crystal  system  functional  shortest Rh–C distance [Å]  Rh–N interatomic distance [Å]
gaseous RhCp(NCMe)⁺  doublet, rearranged, cation of: (acetonitrile)(cyclopentadienyl)rhodium  ωB97X-D3(BJ)  2.138  2.047